Computed values

Crystal	Space group	Case	Method	Remark	Result
isolated H⁰–W⁰ atom pair	-	head-on impact, CM-frame energies, lowest electronic state obtained	scalar-relativistic CCSD(T)	not checked against measurements	r_min(E = 300 eV) 0.368 Å; r_min(E = 1000 eV) 0.2221 Å; r_min(E = 3000 eV) 0.1287 Å
CH₂NH₂* → CH₂* + NH₂* on Ir(111)	-	-	rev-vdW-DF2	not checked against measurements	reaction energy at infinite separation of the adsorbed species 0.31 eV
Al2Ti	Cmmm	jump of one host Al atom into a neighboring Al vacancy, 2.86 Å jump with fractional vector 0.5, -0.17, 0, from the 2d Al site to the 4j Al site, with the a axis shorter than b	RPBE	not checked against measurements	migration energy Em 0.97 eV; reverse barrier height Eb(reverse) 1.45 eV
substitutional Sb at a top-layer Al site of the Al-terminated RuAl(100) surface	-	-	rev-vdW-DF2	-	vertical offset of Sb above the highest atoms of the clean substrate 0.64 Å; off-site displacement of Sb 0.64 Å; shortest d(Sb–Ru) 2.78 Å; shortest d(Sb–Al) 3.10 Å; Bader charge on Sb 0.01 e; maximum displacement of the host atoms 0.06 Å
aqueous Ge-Si scission with HF₂⁻ as the etching species (GeH(SiH₃)₂-SiH₃ cluster for SiGe)	-	direct mechanism with no adduct intermediate, 3 additional explicit waters, etchant concentration 1 mol/L	r²SCAN-D4/SMD//B3LYP-D4	this method missed its lab check	complexation free energy at 25 °C (reactant complex minus separated reactants) 29.4 kJ mol⁻¹; Gibbs energy of the transition state relative to the separated reactants (Si-F forms, Ge-F forms, Ge-Si breaks and H transfer, 25 °C) 165.4 kJ/mol; Gibbs free energy of the product complex relative to the separated reactants at 25 °C 38.0 kJ mol⁻¹
bare ruthenium(0001)	-	reaction [C4H9S]* + RuCp2 → C5H5* + [C4H9S]Ru(C5H5) (RuCp2 = bis(cyclopentadienyl)ruthenium) at a full inhibitor layer of butanethiol (bound by BuSH → C4H9S* + ½ H2; 5.7 per nm²), less one molecule per cell,, lateral cell area 1.57 nm², under 10 Pa of gas	transition-state theory on r²SCAN+rVV10	not checked against measurements; from a constrained structure, not a true saddle; includes a rearrangement of the surface; the top may be a constrained point on the way into the layer; with estimated vibrations	log10 of the frequency factor for reaction of the adsorbed molecule in s⁻¹ at 250 °C 12.1; log k (base 10, k in s⁻¹) for the surface reaction from the adsorbed state at 250 °C -13.8
amorphous InGaZnO₄ cooled from the melt at 270 K/ps	-	O atom (bonded to 1 In, 1 Ga and 1 Zn; 3.43 Å from the defect) at interstitial H (charge -1; as a hydroxyl; nearest metals Zn at 2.1 Å, Ga at 2.3 Å, Ga at 2.5 Å, In at 2.9 Å and In at 3.2 Å)	LAK on r²SCAN geometries	such values missed their lab check; a learned potential made the glass; metals trap two of the electrons, and in HSE06 such forms are almost never as stable as charge +1; includes a lasting rearrangement of the glass	C_Q(¹⁷O) 5.88 MHz
Al₂O₃-on-SiO₂ dielectric stack on the (001) surface of silicon	-	Si atom (bonded to 4 O at 1.59 to 1.70 Å; 2.4 Å into the amorphous SiO2 from the Si/SiO2 interface at the channel's upper face) in a stack	r²SCAN ΔSCF on HSE06 geometries	atoms' shifts narrowly missed their lab check; one small model of the interface; the frozen core made Si's shifts 12% too large in test molecules; includes this model's interface dipole	Si 2p chemical shift from the average binding energy in the bulk-like region of the elemental Si 4.19 eV